Within r2SCAN+D4, BaH₂O₇Cl₂ in C2/c, #15 is found to have an E_form of -1.0 eV/atom. Experiment gives it a formation enthalpy of -1069 kJ/mol, or -0.92329 eV/atom (298 K).
Within r²SCAN, CrRh₂ intermetallic in I4₁/amd, #141 (remark: doubtful: it includes the strain energy of another functional's geometry) is found to have an E_form of -0.1 eV/atom.
Within HSE, Co₃Tl₂O₈ (cobalt thallium oxide) in C2/m, #12 is found to have an E_form of -0.9 eV/atom.
Within GGA-PBEsol, ordered Hf₀.₂₅Zr₀.₇₅PtPd₂ in I4/mmm, #139 is found to have an E_form of -0.9 eV/atom.